Calculated properties

When NH3 adsorbed on hydroxylated monoclinic HfO2(-111), with 2.3 terminal OH and 2.3 bridging OH per nm² (coverage 0.76 per nm², intact) is calculated with r²SCAN+rVV10, the shortest bond from adsorbate N to surface Hf is 2.35 Å, the shortest N-H···O hydrogen bond length, from adsorbate H to acceptor O is 1.91 Å and the largest adsorption-induced change in N-H bond length is 0.017 Å.